DFT results

Q: What does PBE0 give for Al4AsP3 [P-43m, cubic]?
A: The theoretical direct gap Eg,dir is 2.681 eV.